First-principles data

Q: What does r2SCAN+rVV10 give for Zr<sub>6</sub>Se<sub>3</sub>S (No. 38)?
A: The mixing enthalpy with respect to I4/mmm Zr<sub>3</sub>Se<sub>2</sub> and I4/mmm Zr<sub>3</sub>S<sub>2</sub> is 9.152 meV per atom.

Task: estimate the AM05 result for Ag<sub>5</sub>Zr (No. 65).
Answer: computed band gap 0.0 eV